crystal	symmetry	case	functional	remark	result
cubic ZnS(110) with a hexagonal LaZn<sub>5</sub>(0001) overlayer	-	-	r2SCAN+rVV10 with HSE06 band edges	this method failed a lab check: a barrier's change between two metals on one substrate	n-type SBH 1.43 eV; p-type SBH 1.97 eV
trigonal La<sub>2</sub>O<sub>3</sub>(0001) grown on trigonal Ba<sub>5</sub>Nb<sub>4</sub>O<sub>15</sub>(0001)	-	-	r2SCAN+rVV10	-	ideal work of separation (W<sub>sep</sub>) 0.806 J/m2; shortest interfacial contact distance 2.47 Å; interface dipole 1.44 eV
cubic NaH(100) grown on cubic CaO(100), fit 2	-	-	r2SCAN+rVV10	-	ideal work of separation (W<sub>sep</sub>) 0.587 J/m2; shortest interfacial contact distance 2.36 Å; interface dipole 0.253 eV
TaW<sub>4</sub>	C2/m	(103) surface	r²SCAN	-	work function φ 4.8 eV